DFT (PBEsol) run on Mg2Y3In [#123], (110)-oriented surface, 5.3 Å slab finished: surface energy = 1.08 J/m2